Calculated properties

freestanding (100)-oriented nonpolar Pbcn ZrO2 thin film with a thickness of 6 cation layers, indexed on a 5.0 × 5.6 × 5.2 Å cell, at +1.5% biaxial strain, bare
functional: r²SCAN+rVV10
remark: not checked against measurements; the Pbcn crystal isn't quite a minimum
average nearest-neighbour bond length in cation plane 1 counted inwards from the surface (mean of upper and lower faces): 2.027 Å
average nearest-neighbour bond length in cation plane 2 counted inwards from the surface (mean of upper and lower faces): 2.101 Å
average nearest-neighbour bond length in cation plane 3 counted inwards from the surface (mean of upper and lower faces): 2.100 Å

D022 Al3V (space group I4/mmm), D022 structure
functional: PBEsol
remark: not checked against measurements
areal ballistic conductance for transport normal to the (001) plane: 0.123 ×10¹⁵ S/m²
areal ballistic conductance for transport normal to the (100) plane: 0.0968 ×10¹⁵ S/m²
areal ballistic conductance for transport normal to the (110) plane: 0.0935 ×10¹⁵ S/m²
areal ballistic conductance for transport normal to the (101) plane: 0.106 ×10¹⁵ S/m²
areal ballistic conductance for transport normal to the (111) plane: 0.0998 ×10¹⁵ S/m²
ballistic conductance per area, mean over all planes: 0.109 ×10¹⁵ S/m²

4H-SiC, substitutional germanium impurity at the silicon site paired with a vacancy on the carbon sublattice (Ge_Si–V_C), 4H polytype, charge +1, spin 1/2, on the hexagonal site of Si and the quasi-cubic site of C, about Cs symmetry, nucleus: Si with 3 C at 1.85 to 1.90 Å, with the most spin, mean of 2 alike
functional: DD-PBE0 on HSE06 geometries
N↑ − N↓ in the atom's Voronoi cell: 0.158 electrons

the gas-phase reaction CH3C(O)CHCO → OCCHCO + CH3
functional: a collision-limit estimate on PBE0-D3(BJ) with Lindemann falloff
remark: not checked against measurements
log10 of the upper limit to the rate constant in s⁻¹ at 300 °C in 100 Pa of N2: -12.5